{"formula": "Ga2MoO4(SeO3)2", "sg": "Pnma", "xc": "r2SCAN meta-GGA", "ΔE_hull [meV atom⁻¹]": 0.0, "cohesive energy (E_coh) [eV per atom]": 4.55, "ρ_calc [g/cm³]": 4.60}